Computed values

Compound & Symmetry & Theory & Result \\
\hline
KPO3NH3 & P21/c & r²SCAN & 2p-projected electron count per N site in the occupied bands 4.3; mean energy of the filled nitrogen 2p states measured from the valence band edge -6.21 eV; 1s-projected electron count per H site in the occupied bands 0.5; mean energy of the filled hydrogen 1s states measured from the valence band edge -6.96 eV \\
2H-tungsten(IV) sulfide & - & r²SCAN+rVV10 & 5d-projected electron count per W site in the occupied bands 4.9; mean energy of the filled tungsten 5d states measured from the valence band edge -3.98 eV; 3p-projected electron count per S site in the occupied bands 4.3; mean energy of the filled sulfur 3p states measured from the valence band edge -4.24 eV \\
ScPtCu & Cmcm & r²SCAN & 3d-projected electron count per Sc site in the occupied bands 1.8; centroid of the occupied Sc 3d PDOS (E$_F$ = 0) -2.86 eV; 5d-projected electron count per Pt site in the occupied bands 9.1; centroid of the occupied Pt 5d PDOS (E$_F$ = 0) -3.63 eV; 3d-projected electron count per Cu site in the occupied bands 9.8; centroid of the occupied Cu 3d PDOS (E$_F$ = 0) -2.67 eV \\
TiIrPtZn & F$\bar{4}$3m & r²SCAN & 3d-projected electron count per Ti site in the occupied bands 2.8; centroid of the occupied Ti 3d PDOS (E$_F$ = 0) -3.27 eV; 5d-projected electron count per Ir site in the occupied bands 8.2; centroid of the occupied Ir 5d PDOS (E$_F$ = 0) -3.33 eV; 5d-projected electron count per Pt site in the occupied bands 9.0; centroid of the occupied Pt 5d PDOS (E$_F$ = 0) -4.31 eV \\
Tl$_3$Pb$_2$BiSe$_6$ & C2/m & r²SCAN+rVV10 & 6s-projected electron count per Bi site in the occupied bands 1.9; centroid of the occupied Bi 6s PDOS (E$_F$ = 0) -10.46 eV; 6p-projected electron count per Bi site in the occupied bands 2.3; 4p-projected electron count per Se site in the occupied bands 4.5; centroid of the occupied Se 4p PDOS (E$_F$ = 0) -2.36 eV \\
Tl$_4$GeSiSe$_6$ & P1 & r²SCAN+rVV10 & 3p-projected electron count per Si site in the occupied bands 2.3; 4p-projected electron count per Se site in the occupied bands 4.4; mean energy of the filled selenium 4p states measured from the valence band edge -2.29 eV \\
Li2UPd5 & I4/mmm & r²SCAN & 6d-projected electron count per U site in the occupied bands 2.8; centroid of the occupied U 6d PDOS (E$_F$ = 0) -3.71 eV; 5f-projected electron count per U site in the occupied bands 2.9; centroid of the occupied U 5f PDOS (E$_F$ = 0) -1.39 eV; 4d-projected electron count per Pd site in the occupied bands 9.3; centroid of the occupied Pd 4d PDOS (E$_F$ = 0) -3.40 eV \\
LiInUBr$_6$ & P$\bar{3}$1c & r²SCAN+U & 4p-projected electron count per Br site in the occupied bands 5.3; mean energy of the filled bromine 4p states measured from the valence band edge -2.55 eV \\